Relaxed structures from a DFT study of Mg at the coincidence interface of Ru(0001) with β-Si3N4(0001)

They can include metastable forms and reference structures, such as a clean host or a free molecule. Learned potentials proposed many of the starting structures, and made any amorphous part.

A slab (MgN96Ru150Si72), relaxed in r2SCAN with the first 67 atoms held:
319
Lattice="13.5215 0 0 -6.7608 11.71 0 0 0 35.77" pbc="T T F"
N 11.282 1.07 15.294
N 2.063 1.39 15.295
N 6.953 1.432 15.294
N 4.525 4.998 15.295
N 0.169 5.326 15.295
N 8.827 5.316 15.28
N -2.257 8.893 15.28
N 2.044 9.211 15.294
N 6.948 9.215 15.28
Si 5.221 1.648 15.429
Si -1.186 2.462 15.429
Si 9.543 3.704 15.356
Si -1.563 5.524 15.421
Si 5.563 6.399 15.421
Si 2.723 7.604 15.429
Si 5.194 9.401 15.356
Si -1.219 10.318 15.356
Si -4.003 11.5 15.421
N 4.496 0.027 15.486
N -2.228 3.9 15.486
N 4.488 7.787 15.486
N 9.013 0.001 16.692
Si 10.805 0.17 16.692
Si 7.971 1.469 16.692
N 8.974 2.833 16.679
N 2.252 3.904 16.69
Si 8.375 6.158 16.708
N -4.508 7.808 16.66
Si -2.761 8.08 16.708
Si 7.904 9.185 16.708
Si 1.502 10.075 16.692
N -0.181 10.261 16.679
N 4.724 10.329 16.679
Si 1.597 2.174 16.758
N -0.166 2.264 16.848
N 4.882 2.631 16.848
Si 4.079 4.202 16.758
Si 1.082 5.337 16.758
N 2.041 6.818 16.848
N -2.109 6.414 16.856
N 6.606 6.427 16.856
N -4.501 10.583 16.856
Ru -3.128 5.488 18.645
Ru 6.313 7.772 18.645
Ru -3.189 10.163 18.645
Ru 2.24 0.791 18.666
Ru -0.457 0.888 18.69
Ru 6.22 3.066 18.69
Ru 9.002 3.11 18.708
Ru 4.955 5.45 18.666
Ru 7.588 5.405 18.734
Ru -0.438 5.472 18.666
Ru -1.716 7.775 18.734
Ru 0.995 7.76 18.69
Ru -0.434 10.147 18.708
Ru -5.877 10.243 18.734
Ru 4.95 10.166 18.708
Ru 4.944 0.763 18.763
Ru 3.578 3.05 18.85
Ru -1.814 3.144 18.763
Ru 0.849 3.183 18.85
Ru 2.329 5.48 18.85
Ru -4.508 7.808 18.815
Ru 3.627 7.806 18.763
Ru 7.614 0.785 18.866
Ru 10.392 0.82 18.866
Ru 2.272 10.108 18.866
N 4.51 0.044 6.529
N 11.228 3.917 6.511
N 4.509 7.769 6.521
Mg 6.747 11.679 6.621
N 6.978 1.488 6.695
N 4.526 4.921 6.703
N 0.186 5.271 6.707
N 8.763 5.354 6.676
N -2.254 8.898 6.702
N 2.064 9.218 6.705
Si 5.229 9.424 6.675
Si -4.052 11.537 6.684
N 11.591 0.968 6.755
N 1.697 1.2 6.759
N 6.907 9.575 6.756
Si 9.524 3.974 6.934
Si -1.393 5.379 6.948
Si 2.827 7.827 6.944
Si -1.449 10.267 6.938
Si 5.396 1.451 6.965
Si -1.442 2.504 7.03
Si 5.294 6.304 6.961
N 9.032 0.031 8.025
Si 7.971 1.438 8.042
N 2.253 3.872 8.041
Si 1.215 5.305 8.05
Si 8.274 6.217 8.041
N 8.981 7.821 8.028
Si -2.783 8.028 8.036
Si 1.552 10.106 8.035
Si 10.778 0.168 8.082
Si 1.533 2.27 8.075
N 9.099 2.843 8.132
Si 4.008 4.077 8.056
N -2.085 6.362 8.15
N 2.285 6.733 8.149
Si 7.96 9.26 8.06
N -0.223 10.348 8.137
N 4.661 2.421 8.163
N -0.237 2.591 8.218
N 6.512 6.451 8.151
N 4.665 10.254 8.162
N -4.449 10.634 8.173
N 11.295 1.026 9.576
N 1.988 1.422 9.576
N 7.006 1.487 9.562
Si 5.237 1.613 9.628
Si 9.492 3.748 9.611
N -2.258 3.923 9.562
N 4.531 4.905 9.571
N 8.73 5.336 9.551
N 0.244 5.378 9.57
Si -1.511 5.546 9.62
Si 5.526 6.367 9.622
Si 2.718 7.636 9.616
N 4.484 7.802 9.558
N -2.23 8.812 9.56
N 1.976 9.24 9.561
N 6.987 9.27 9.565
Si 5.229 9.422 9.577
Si -1.212 10.259 9.604
Si -4.016 11.526 9.59
N -2.241 11.704 9.568
Si -1.224 2.48 9.672
N 9.014 0.004 11.004
Si 10.771 0.18 11.01
Si 7.975 1.432 11.001
Si 1.545 2.29 11.016
N 9.012 2.872 11.023
N 2.253 3.906 11.012
Si 4.009 4.089 11.011
Si 1.214 5.334 11.012
Si 8.287 6.203 10.994
N -2.023 6.383 11.047
N 6.526 6.373 11.044
N 2.239 6.774 11.048
N 9.01 7.81 10.992
Si -2.758 7.998 10.996
Si 7.973 9.243 10.993
Si 1.535 10.097 11.001
N -0.225 10.273 11.028
N 4.736 10.278 11.021
N -4.511 10.678 11.041
N -0.222 2.473 11.074
N 4.734 2.473 11.051
N 6.984 1.458 12.447
N 8.769 5.33 12.435
N -2.241 8.841 12.44
N 2.009 9.228 12.448
N 6.986 9.259 12.439
N 4.504 0.003 12.5
N 11.288 1.031 12.453
N 2.014 1.423 12.46
Si 5.221 1.618 12.502
Si -1.212 2.474 12.517
Si 9.511 3.723 12.467
N -2.252 3.907 12.497
N 4.523 4.936 12.457
N 0.223 5.355 12.457
Si -1.535 5.522 12.497
Si 5.543 6.379 12.496
Si 2.746 7.621 12.498
N 4.505 7.805 12.497
Si 5.224 9.421 12.46
Si -1.217 10.285 12.466
Si -4.014 11.522 12.49
N 9.013 0.001 13.913
Si 10.776 0.179 13.884
Si 7.975 1.437 13.881
Si 1.541 2.287 13.896
N -0.217 2.464 13.95
N 4.736 2.486 13.943
N 9.018 2.869 13.892
N 2.252 3.906 13.919
Si 4.011 4.095 13.894
Si 1.209 5.334 13.894
Si 8.296 6.197 13.871
N -2.031 6.382 13.939
N 6.538 6.375 13.938
N 2.24 6.766 13.941
N -4.509 7.808 13.892
Si -2.755 7.995 13.872
Si 7.975 9.237 13.871
Si 1.527 10.093 13.881
N -0.233 10.282 13.893
N 4.732 10.272 13.893
N -4.511 10.668 13.938
Ru 0.914 1.538 20.807
Ru 3.59 1.502 20.829
Ru 6.286 1.565 20.815
Ru 11.734 1.575 20.816
Ru -0.495 3.942 20.829
Ru 4.968 3.924 20.808
Ru 7.649 3.887 20.795
Ru 10.34 3.919 20.769
Ru 0.873 6.241 20.806
Ru 9.008 6.202 20.791
Ru 3.661 6.26 20.828
Ru -3.117 8.602 20.791
Ru -0.434 8.583 20.795
Ru 2.259 8.562 20.817
Ru 4.985 8.599 20.769
Ru 7.627 8.609 20.791
Ru -1.807 10.896 20.767
Ru 6.304 10.945 20.794
Ru 8.991 1.58 20.888
Ru 2.252 3.901 20.854
Ru -1.828 6.234 20.871
Ru 6.312 6.27 20.871
Ru -4.489 10.911 20.87
Ru 0.894 10.897 20.888
Ru 3.634 10.936 20.889
Ru 2.248 0.773 22.945
Ru 0.883 3.117 22.949
Ru 3.617 3.11 22.948
Ru -0.456 5.471 22.944
Ru 2.256 5.482 22.948
Ru 4.964 5.464 22.944
Ru 7.665 5.46 22.939
Ru 10.348 5.459 22.947
Ru -1.802 7.81 22.94
Ru 6.312 7.823 22.947
Ru -3.144 10.139 22.947
Ru 7.656 10.148 22.94
Ru 4.962 0.763 22.965
Ru 7.645 0.775 22.958
Ru 10.369 0.795 22.958
Ru 13.066 0.783 22.954
Ru 6.306 3.117 22.953
Ru 9.012 3.143 22.954
Ru 11.701 3.127 22.964
Ru 0.906 7.808 22.953
Ru 3.616 7.818 22.965
Ru 9.013 7.806 22.959
Ru -0.471 10.137 22.954
Ru 2.265 10.139 22.957
Ru 4.976 10.139 22.955
Ru 0.903 1.56 25.111
Ru 3.601 1.558 25.109
Ru 6.306 1.561 25.115
Ru 9.012 1.559 25.114
Ru 11.722 1.559 25.116
Ru -0.45 3.902 25.109
Ru 2.253 3.9 25.088
Ru 4.954 3.902 25.111
Ru 7.659 3.902 25.107
Ru 10.362 3.904 25.112
Ru -1.807 6.242 25.115
Ru 0.899 6.239 25.111
Ru 3.606 6.239 25.11
Ru 6.31 6.245 25.114
Ru 9.011 6.241 25.103
Ru -3.154 8.583 25.102
Ru -0.453 8.582 25.107
Ru 2.251 8.578 25.114
Ru 4.961 8.586 25.113
Ru 7.662 8.586 25.102
Ru -4.507 10.922 25.116
Ru -1.806 10.921 25.113
Ru 0.901 10.924 25.115
Ru 3.605 10.926 25.116
Ru 6.312 10.927 25.109
Ru -0.449 0.776 27.248
Ru 2.253 0.776 27.237
Ru 4.956 0.774 27.25
Ru 7.661 0.776 27.24
Ru 10.365 0.775 27.241
Ru 0.9 3.118 27.241
Ru 3.604 3.117 27.241
Ru 6.307 3.119 27.248
Ru 9.011 3.119 27.241
Ru -0.452 5.459 27.237
Ru 2.253 5.46 27.24
Ru 4.957 5.46 27.236
Ru 7.662 5.461 27.239
Ru 10.363 5.462 27.242
Ru -1.806 7.802 27.24
Ru 0.898 7.799 27.249
Ru 6.311 7.803 27.242
Ru -3.157 10.14 27.242
Ru -0.452 10.141 27.241
Ru 2.252 10.143 27.242
Ru 4.958 10.145 27.241
Ru 7.662 10.141 27.24
Ru 11.717 3.119 27.251
Ru 3.606 7.801 27.251
Ru 9.013 7.801 27.253
Ru 0.899 1.56 29.289
Ru 3.605 1.554 29.288
Ru 6.31 1.558 29.288
Ru 9.012 1.556 29.288
Ru 11.719 1.554 29.288
Ru -0.453 3.897 29.288
Ru 2.253 3.898 29.281
Ru 4.953 3.895 29.288
Ru 7.662 3.898 29.287
Ru 10.364 3.9 29.288
Ru -1.803 6.239 29.293
Ru 0.904 6.239 29.288
Ru 3.605 6.24 29.288
Ru 6.307 6.239 29.293
Ru 9.012 6.24 29.29
Ru -3.156 8.582 29.29
Ru -0.454 8.582 29.288
Ru 2.25 8.579 29.288
Ru 4.96 8.583 29.288
Ru 7.661 8.581 29.29
Ru -4.509 10.925 29.294
Ru -1.805 10.921 29.288
Ru 0.901 10.924 29.288
Ru 3.603 10.925 29.289
Ru 6.31 10.922 29.287

A slab (MgN96Ru150Si72, net moment 2 μB), relaxed in r2SCAN with the first 67 atoms held:
319
Lattice="13.5215 0 0 -6.7608 11.71 0 0 0 35.77" pbc="T T F"
N 11.282 1.07 15.294
N 2.063 1.39 15.295
N 6.953 1.432 15.294
N 4.525 4.998 15.295
N 0.169 5.326 15.295
N 8.827 5.316 15.28
N -2.257 8.893 15.28
N 2.044 9.211 15.294
N 6.948 9.215 15.28
Si 5.221 1.648 15.429
Si -1.186 2.462 15.429
Si 9.543 3.704 15.356
Si -1.563 5.524 15.421
Si 5.563 6.399 15.421
Si 2.723 7.604 15.429
Si 5.194 9.401 15.356
Si -1.219 10.318 15.356
Si -4.003 11.5 15.421
N 4.496 0.027 15.486
N -2.228 3.9 15.486
N 4.488 7.787 15.486
N 9.013 0.001 16.692
Si 10.805 0.17 16.692
Si 7.971 1.469 16.692
N 8.974 2.833 16.679
N 2.252 3.904 16.69
Si 8.375 6.158 16.708
N -4.508 7.808 16.66
Si -2.761 8.08 16.708
Si 7.904 9.185 16.708
Si 1.502 10.075 16.692
N -0.181 10.261 16.679
N 4.724 10.329 16.679
Si 1.597 2.174 16.758
N -0.166 2.264 16.848
N 4.882 2.631 16.848
Si 4.079 4.202 16.758
Si 1.082 5.337 16.758
N 2.041 6.818 16.848
N -2.109 6.414 16.856
N 6.606 6.427 16.856
N -4.501 10.583 16.856
Ru -3.128 5.488 18.645
Ru 6.313 7.772 18.645
Ru -3.189 10.163 18.645
Ru 2.24 0.791 18.666
Ru -0.457 0.888 18.69
Ru 6.22 3.066 18.69
Ru 9.002 3.11 18.708
Ru 4.955 5.45 18.666
Ru 7.588 5.405 18.734
Ru -0.438 5.472 18.666
Ru -1.716 7.775 18.734
Ru 0.995 7.76 18.69
Ru -0.434 10.147 18.708
Ru -5.877 10.243 18.734
Ru 4.95 10.166 18.708
Ru 4.944 0.763 18.763
Ru 3.578 3.05 18.85
Ru -1.814 3.144 18.763
Ru 0.849 3.183 18.85
Ru 2.329 5.48 18.85
Ru -4.508 7.808 18.815
Ru 3.627 7.806 18.763
Ru 7.614 0.785 18.866
Ru 10.392 0.82 18.866
Ru 2.272 10.108 18.866
N 4.51 0.044 6.529
N 11.228 3.917 6.511
N 4.509 7.769 6.521
Mg 6.747 11.679 6.621
N 6.978 1.488 6.695
N 4.526 4.921 6.703
N 0.186 5.271 6.707
N 8.763 5.354 6.676
N -2.254 8.898 6.702
N 2.064 9.218 6.705
Si 5.229 9.424 6.675
Si -4.052 11.537 6.684
N 11.591 0.968 6.755
N 1.697 1.2 6.759
N 6.907 9.575 6.756
Si 9.524 3.974 6.934
Si -1.393 5.379 6.948
Si 2.827 7.827 6.944
Si -1.449 10.267 6.938
Si 5.396 1.451 6.965
Si -1.442 2.504 7.03
Si 5.294 6.304 6.961
N 9.032 0.031 8.025
Si 7.971 1.438 8.042
N 2.253 3.872 8.041
Si 1.215 5.305 8.05
Si 8.274 6.217 8.041
N 8.981 7.821 8.028
Si -2.783 8.028 8.036
Si 1.552 10.106 8.035
Si 10.778 0.168 8.082
Si 1.533 2.27 8.075
N 9.099 2.843 8.132
Si 4.008 4.077 8.056
N -2.085 6.362 8.15
N 2.285 6.733 8.149
Si 7.96 9.26 8.06
N -0.223 10.348 8.137
N 4.661 2.421 8.163
N -0.237 2.591 8.218
N 6.512 6.451 8.151
N 4.665 10.254 8.162
N -4.449 10.634 8.173
N 11.295 1.026 9.576
N 1.988 1.422 9.576
N 7.006 1.487 9.562
Si 5.237 1.613 9.628
Si 9.492 3.748 9.611
N -2.258 3.923 9.562
N 4.531 4.905 9.571
N 8.73 5.336 9.551
N 0.244 5.378 9.57
Si -1.511 5.546 9.62
Si 5.526 6.367 9.622
Si 2.718 7.636 9.616
N 4.484 7.802 9.558
N -2.23 8.812 9.56
N 1.976 9.24 9.561
N 6.987 9.27 9.565
Si 5.229 9.422 9.577
Si -1.212 10.259 9.604
Si -4.016 11.526 9.59
N -2.241 11.704 9.568
Si -1.224 2.48 9.672
N 9.014 0.004 11.004
Si 10.771 0.18 11.01
Si 7.975 1.432 11.001
Si 1.545 2.29 11.016
N 9.012 2.872 11.023
N 2.253 3.906 11.012
Si 4.009 4.089 11.011
Si 1.214 5.334 11.012
Si 8.287 6.203 10.994
N -2.023 6.383 11.047
N 6.526 6.373 11.044
N 2.239 6.774 11.048
N 9.01 7.81 10.992
Si -2.758 7.998 10.996
Si 7.973 9.243 10.993
Si 1.535 10.097 11.001
N -0.225 10.273 11.028
N 4.736 10.278 11.021
N -4.511 10.678 11.041
N -0.222 2.473 11.074
N 4.734 2.473 11.051
N 6.984 1.458 12.447
N 8.769 5.33 12.435
N -2.241 8.841 12.44
N 2.009 9.228 12.448
N 6.986 9.259 12.439
N 4.504 0.003 12.5
N 11.288 1.031 12.453
N 2.014 1.423 12.46
Si 5.221 1.618 12.502
Si -1.212 2.474 12.517
Si 9.511 3.723 12.467
N -2.252 3.907 12.497
N 4.523 4.936 12.457
N 0.223 5.355 12.457
Si -1.535 5.522 12.497
Si 5.543 6.379 12.496
Si 2.746 7.621 12.498
N 4.505 7.805 12.497
Si 5.224 9.421 12.46
Si -1.217 10.285 12.466
Si -4.014 11.522 12.49
N 9.013 0.001 13.913
Si 10.776 0.179 13.884
Si 7.975 1.437 13.881
Si 1.541 2.287 13.896
N -0.217 2.464 13.95
N 4.736 2.486 13.943
N 9.018 2.869 13.892
N 2.252 3.906 13.919
Si 4.011 4.095 13.894
Si 1.209 5.334 13.894
Si 8.296 6.197 13.871
N -2.031 6.382 13.939
N 6.538 6.375 13.938
N 2.24 6.766 13.941
N -4.509 7.808 13.892
Si -2.755 7.995 13.872
Si 7.975 9.237 13.871
Si 1.527 10.093 13.881
N -0.233 10.282 13.893
N 4.732 10.272 13.893
N -4.511 10.668 13.938
Ru 0.914 1.538 20.807
Ru 3.59 1.502 20.829
Ru 6.286 1.565 20.815
Ru 11.734 1.575 20.816
Ru -0.495 3.942 20.829
Ru 4.968 3.924 20.808
Ru 7.649 3.887 20.795
Ru 10.34 3.919 20.769
Ru 0.873 6.241 20.806
Ru 9.008 6.202 20.791
Ru 3.661 6.26 20.828
Ru -3.117 8.602 20.791
Ru -0.434 8.583 20.795
Ru 2.259 8.562 20.817
Ru 4.985 8.599 20.769
Ru 7.627 8.609 20.791
Ru -1.807 10.896 20.767
Ru 6.304 10.945 20.794
Ru 8.991 1.58 20.888
Ru 2.252 3.901 20.854
Ru -1.828 6.234 20.871
Ru 6.312 6.27 20.871
Ru -4.489 10.911 20.87
Ru 0.894 10.897 20.888
Ru 3.634 10.936 20.889
Ru 2.248 0.773 22.945
Ru 0.883 3.117 22.949
Ru 3.617 3.11 22.948
Ru -0.456 5.471 22.944
Ru 2.256 5.482 22.948
Ru 4.964 5.464 22.944
Ru 7.665 5.46 22.939
Ru 10.348 5.459 22.947
Ru -1.802 7.81 22.94
Ru 6.312 7.823 22.947
Ru -3.144 10.139 22.947
Ru 7.656 10.148 22.94
Ru 4.962 0.763 22.965
Ru 7.645 0.775 22.958
Ru 10.369 0.795 22.958
Ru 13.066 0.783 22.954
Ru 6.306 3.117 22.953
Ru 9.012 3.143 22.954
Ru 11.701 3.127 22.964
Ru 0.906 7.808 22.953
Ru 3.616 7.818 22.965
Ru 9.013 7.806 22.959
Ru -0.471 10.137 22.954
Ru 2.265 10.139 22.957
Ru 4.976 10.139 22.955
Ru 0.903 1.56 25.111
Ru 3.601 1.558 25.109
Ru 6.306 1.561 25.115
Ru 9.012 1.559 25.114
Ru 11.722 1.559 25.116
Ru -0.45 3.902 25.109
Ru 2.253 3.9 25.088
Ru 4.954 3.902 25.111
Ru 7.659 3.902 25.107
Ru 10.362 3.904 25.112
Ru -1.807 6.242 25.115
Ru 0.899 6.239 25.111
Ru 3.606 6.239 25.11
Ru 6.31 6.245 25.114
Ru 9.011 6.241 25.103
Ru -3.154 8.583 25.102
Ru -0.453 8.582 25.107
Ru 2.251 8.578 25.114
Ru 4.961 8.586 25.113
Ru 7.662 8.586 25.102
Ru -4.507 10.922 25.116
Ru -1.806 10.921 25.113
Ru 0.901 10.924 25.115
Ru 3.605 10.926 25.116
Ru 6.312 10.927 25.109
Ru -0.449 0.776 27.248
Ru 2.253 0.776 27.237
Ru 4.956 0.774 27.25
Ru 7.661 0.776 27.24
Ru 10.365 0.775 27.241
Ru 0.9 3.118 27.241
Ru 3.604 3.117 27.241
Ru 6.307 3.119 27.248
Ru 9.011 3.119 27.241
Ru -0.452 5.459 27.237
Ru 2.253 5.46 27.24
Ru 4.957 5.46 27.236
Ru 7.662 5.461 27.239
Ru 10.363 5.462 27.242
Ru -1.806 7.802 27.24
Ru 0.898 7.799 27.249
Ru 6.311 7.803 27.242
Ru -3.157 10.14 27.242
Ru -0.452 10.141 27.241
Ru 2.252 10.143 27.242
Ru 4.958 10.145 27.241
Ru 7.662 10.141 27.24
Ru 11.717 3.119 27.251
Ru 3.606 7.801 27.251
Ru 9.013 7.801 27.253
Ru 0.899 1.56 29.289
Ru 3.605 1.554 29.288
Ru 6.31 1.558 29.288
Ru 9.012 1.556 29.288
Ru 11.719 1.554 29.288
Ru -0.453 3.897 29.288
Ru 2.253 3.898 29.281
Ru 4.953 3.895 29.288
Ru 7.662 3.898 29.287
Ru 10.364 3.9 29.288
Ru -1.803 6.239 29.293
Ru 0.904 6.239 29.288
Ru 3.605 6.24 29.288
Ru 6.307 6.239 29.293
Ru 9.012 6.24 29.29
Ru -3.156 8.582 29.29
Ru -0.454 8.582 29.288
Ru 2.25 8.579 29.288
Ru 4.96 8.583 29.288
Ru 7.661 8.581 29.29
Ru -4.509 10.925 29.294
Ru -1.805 10.921 29.288
Ru 0.901 10.924 29.288
Ru 3.603 10.925 29.289
Ru 6.31 10.922 29.287
